When the point defect V_Co^0 (site 2 of 2) in Co-Pd-Ni compound Co2PdNi (space group I-4m2, #119) (32-atom cell) is calculated with PBEsol+DMFT, the largest persistent d-electron local moment in the paramagnet is 1.647 μB and the instantaneous d-shell moment (maximum over sites) is 1.881 μB.

We ran DFT-r2SCAN on the Fe-Rh-Pt compound Fe4RhPt (space group P2/m, #10) and found that its magnetic moment per atom is 2.3 μB/atom.

We ran r2SCAN+rVV10 on the (100) surface of LiO3 (space group Imm2) (4.1 Å film) and found that its E_surf is 0.5 J/m².

We ran DFT (LDA) on the (100) surface of Sr2CoWO6 (space group I4/m) (5.5 Å film) (remark: not the ground state) and found that its EA is 4.0 eV.

When the point defect V_Al^0 in Zr-Co-Al-Sn compound Zr3CoAl3Sn2 (space group P31m, #157) (27-atom cell, from the pure elements) is calculated with DFT (LDA) (remark: doubtful: it includes the strain energy of another functional's geometry), the ΔEf is 2.1 eV.

We ran rev-vdW-DF2 on RbHg2InTe4 (space group I222) (remark: doubtful: it includes the strain energy of another functional's geometry) and found that its enthalpy of formation is -0.4 eV atom⁻¹.

We ran DFT-HSE06 on a (010) film of ScBiS2 (about 7 Å thick ({11-20} on the underlying hexagonal axes), with La for the outermost Sc) (remark: doubtful: the cells may differ in a second way, such as a distortion that only some of them made, so their differences needn't come from the stated change) and found that its EA is 2.6 eV.

We ran DFT-PBEsol on B11 TiAu (space group P4/nmm) and found that its density of states N(E) averaged over approximately EF ± 0.4 eV is 0.589 states/eV per atom.

We ran DFT-PBEsol on the (11-20) surface of Ca5Mg (space group P-6m2) (7.6 Å film) and found that its E_surf is 0.5 J/m².

When a (10-10) slab of Ti-Ru compound Ti5Ru (space group P63/mmc, #194) (4.7 Å film) is calculated with DFT-r2SCAN, the density of states N(E) averaged over approximately EF ± 0.2 eV is 1.222 states/eV per atom.

When Cl substituting for O (next to 2 Ir) in Y2Ir2O7 (space group Fd-3m) (1 in 28) is calculated with DFT-r2SCAN, the unit-cell edge length a is 10.24 Å, the average distance from the dopant site to its 2 nearest neighbors is 2.199 Å and the ΔV/V (per-atom volumes) is 2.515 %.

When the point defect Te_Se (6-fold site) in Ca2Al2Se5 (calcium aluminum selenide) (space group P-3m1, #164) (1 in 20) is calculated with HSE06+D3(BJ), the computed maximum bandgap in the neighbourhood of the Fermi energy is 1.456 eV and the computed electronic gap between occupied and empty levels is 1.456 eV.